V_O + 2 F near the a-HfO$_2$/a-In$_3$GaZn$_2$O$_8$ interface, 0.0 Å into the amorphous HfO2 from interface 2 by r2SCAN (remark: one site in one model; includes a wider rearrangement of the stack; a lower structure may be missing; not checked against measurements) → E$_B$ (positive = exothermic binding) from 2 atomic F, same charge +2 on both sides of the reaction 5.92 eV, E$_{bind}$(2 F) referenced to free atoms, positive for binding, at E$_F$ = E$_V$ of a-In$_3$GaZn$_2$O$_8$ 6.36 eV, E$_b$ relative to 2 free F atoms (positive if bound), E$_F$ at midgap of a-In$_3$GaZn$_2$O$_8$ 7.54 eV, total binding energy with respect to 2 isolated F atoms (positive = stable), Fermi level at the a-In$_3$GaZn$_2$O$_8$ conduction band edge 8.72 eV
an O vacancy with added 2 F near the interface of amorphous SiO2 on amorphous InGaZnO4 (model 2), 0.5 Å into the amorphous InGaZnO4 from interface 2 by r2SCAN (remark: one site in one model; not checked against measurements) → E$_B$ (positive = exothermic binding) from 2 atomic F, same charge 0 on both sides of the reaction 10.71 eV